With Boltzmann equation in PBEsol, we obtain for behierite (TaBO4) (temperature: 300) a PBEsol-BTE ⟨κ_lat⟩ at 300 K of 46.16 W/m·K, a lattice thermal conductivity along the least conductive direction at 300 K (BTE, PBEsol) of 43.18 W/m·K, a PBEsol-BTE phonon thermal conductivity anisotropy factor (maximum/minimum) at T = 300 K of 1.21, a phonon ⟨Γ/ω⟩ at 300 K (PBEsol, BTE) of 0.69 % and a relative contribution of phonon coherences to the lattice thermal conductivity at 300 K (BTE, PBEsol) of 0.77 %.